Calculated properties

(111) cubic Rb₂ReCl₆ surface in No. 225, 17.2 Å thick film | GGA-PBEsol (remark: not the ground state) | net spin moment 0.33 μB per atom
(010) monoclinic ordered In₀.₂₅Al₀.₇₅P surface in No. 8, 7.9 Å thick film | HISS (remark: doubtful: it includes the strain energy of another functional's geometry) | surface formation energy 0.87 J/m²
CrB-type ScGa | WC | density of electronic states g(E) within roughly 0.2 eV on either side of the Fermi level 0.865 states/eV per atom | mean Fermi speed 3.042 10⁵ m/s
tetragonal K₃MnH₅ in No. 140, neutral Mn self-interstitial (Mnᵢ), 36-atom supercell, elemental reference states | r²SCAN (remark: not the ground state) | ΔEf 2.34 eV
MnFe4Ni5 in P4/m, (110) surface, 3.9 Å film | GGA-PBEsol | net spin moment 1.83 μB per atom
triclinic In₄Al₃P₆Sb in No. 1, substitutional Ge on the P site (GeP) (site 1 of 6), sublattice concentration 1/12 | HSE | computed widest gap in the density of states around EF 1.457 eV | computed HOMO-LUMO gap 0.000 eV
orthorhombic Ta₄NbWP₆ in No. 44, neutral Nb-on-Ta antisite defect (NbTa) (site 2 of 4), periodic cell with 36 atoms | rev-vdW-DF2 | density of electronic states g(E) within roughly 0.4 eV on either side of the Fermi level 0.243 states/eV per atom
BaScAgS2Se in Cmcm | GGA-PBEsol | lowest ω_opt(Γ) (< 0 if imaginary) 38.49 cm-1
Na2TiTeO6 in R-3, (11-20) surface, 10.8 Å film | HISS | VBM depth below vacuum 8.51 eV
CsRbY2Se4 in P-6m2, neutral Y vacancy, 32-atom cell | LDA | largest atomic spin magnetic moment 0.483 μ_B
WMoGeSi3 in P4/mmm, Fe substituting for W (next to 2 Ge and 8 Si), 1 in 8 | r²SCAN | density of electronic states g(E) within roughly 0.4 eV on either side of the Fermi level 0.128 states/eV per atom | spin polarization around the Fermi energy 12.03 % | total magnetic moment per cell 1.994 μ_B | largest atomic spin magnetic moment 2.058 μ_B
A15 V₃Au in No. 223, substitutional Co on the Au site (Co(Au)), sublattice concentration 1/8 | PET-OMat-S (machine-learned potential) | energy of substitution -0.44 eV
rhombohedral BaMo₆Te₈ in No. 148, neutral Mo vacancy defect (VMo), periodic cell with 30 atoms | r²SCAN | mean outward relaxation of the nearest neighbours around the defect -0.030 Å | maximum atomic displacement in the host lattice 0.262 Å
(100) monoclinic Ta₅Co surface in No. 12, 19.2 Å thick film | r²SCAN (remark: doubtful: it includes the strain energy of another functional's geometry) | surface formation energy 3.07 J/m²
tetragonal Sc₅PtAu₄ in No. 123 | r²SCAN | average volume per atom 19.0 Å^3/atom
(112̄0) rhombohedral InSbSe₂ surface in No. 166, 14.6 Å thick film | LDA (remark: doubtful: it includes the strain energy of another functional's geometry) | surface formation energy 0.51 J/m²
TiNb2Cu in P4mm, V substituting for Ti, 1 in 8 | HSE | density of electronic states g(E) within roughly 0.4 eV on either side of the Fermi level 0.741 states/eV per atom
triclinic bismuth orthoniobate (BiNbO₄) in No. 2, substitutional Gd on the Nb site (GdNb) (site 2 of 2), sublattice concentration 1/4 | GGA-PBEsol | total magnetic moment per cell 7 μ_B | largest atomic spin magnetic moment 6.742 μ_B
cubic ordered Fe₃Si₀.₂₅Ge₀.₇₅ in No. 221 | SevenNet-0 (machine-learned potential) | incompressibility 159 GPa
trigonal HfZrCS in No. 164, substitutional Se on the S site (SeS), sublattice concentration 1/8 | r²SCAN | density of electronic states g(E) within roughly 0.4 eV on either side of the Fermi level 0.211 states/eV per atom
orthorhombic Y₅Ge₃ in No. 69, neutral interstitial H atom (Hᵢ), 32-atom host supercell, Y-rich regime | r2SCAN+SOC (remark: doubtful: it includes the strain energy of another functional's geometry) | ΔEf -1.19 eV
cubic tungsten dinitride (WN₂) in No. 227 | HSE | computed widest gap in the density of states around EF 1.313 eV | computed HOMO-LUMO gap 1.313 eV
Mg12AuIn3 in P4/mmm | r2SCAN+SOC | density of electronic states g(E) within roughly 0.4 eV on either side of the Fermi level 0.400 states/eV per atom
hexagonal Ti₃Cu₄Si₂ in No. 189, neutral Ti-on-Cu antisite defect (TiCu) (12-fold site), 27-atom supercell, elemental reference states | LDA (remark: doubtful: it includes the strain energy of another functional's geometry) | ΔEf 0.40 eV